Computed values

* Al4NP3 (space group R3m), (11-20) surface, 7.4 Å film: DFT-LDA computed lowest direct bandgap 1.700 eV
* Pd8InGa2 (space group Immm), (001) surface, 12.1 Å film: r²SCAN+SOC electronic density of states near the Fermi level (within about 0.2 eV) 0.343 states/eV per atom
* Lu2SiO5 (space group P21/c), Cu substituting for Si, 1 in 4: DFT (PBEsol) net spin magnetisation per cell 3 μ_B, largest on-site spin moment 0.960 μ_B
* Mg5ZnO6 (space group P-4m2): r²SCANh computed largest E_g near the Fermi energy 3.658 eV, computed energy of the lowest unoccupied state relative to the highest occupied state 3.658 eV
* Mn2FeCo (space group I4/mmm), (100) surface, 5.2 Å film: PBEsol+DMFT maximum dynamically screened moment of a d shell in the paramagnetic state 2.962 μ_B, max. d-shell μ_inst 3.301 μ_B
* Pb6Sn4S6TeSe3 (space group Cm): DFT (PBEsol) average distance between Se and its 6 nearest neighbours 3.015 angstrom, average distance between Te and its 6 nearest neighbours 3.115 angstrom
* Ti3W2Zn(110) (space group P4/mmm, tetragonal), 9.0 Å thick: HLE17 WF 4.76 eV
* Nb15Rh (space group Pm-3m, cubic), tantalum replacing niobium (TaNb) (site 4 of 4), 1 of 30 replaced: HSE06 hybrid DFT electronic density of states near the Fermi level (within about 0.4 eV) 0.960 states/eV per atom
* MnPt5P (space group P4/mmm, tetragonal), cobalt replacing platinum (CoPt) (11-fold site), 1 of 20 replaced: r2SCAN meta-GGA lattice parameter a 3.907 angstrom, cell length c 6.886 angstrom, avg. dopant–NN distance (2 neighbors) 2.380 angstrom, atomic volume change ΔΩ/Ω_0 -0.793 %
* KLi2Sb (space group Pmmn): r²SCAN+rVV10 (remark: doubtful: it includes the strain energy of another functional's geometry) enthalpy of formation -0.68 eV/atom
* TlCrOsO6(11-20) (space group P312, trigonal), 5.1 Å thick: HSE06 hybrid DFT E_vac − E_VBM 7.23 eV
* CuAl5 (space group P4/mmm, tetragonal), silicon replacing aluminum (SiAl) (site 1 of 3), 1 of 20 replaced: SCAN+rVV10 electronic density of states near the Fermi level (within about 0.4 eV) 0.349 states/eV per atom